Computed values

At the GGA-PBEsol level, Sr2ZrMnO6 (strontium zirconium manganese oxide) [Fm-3m] (remark: not the ground state) shows an atomic volume of 12.2 Å³ per atom.